We ran PET-MAD-S 1.6 (machine-learned potential) on Mo6BGe2 (space group P-31m) (remark: doubtful: the cell and its end members may not have kept one structure) and found that its Mo2Ge–Mo2B mixing energy (P-31m endmembers as reference) is 22.53 meV per atom.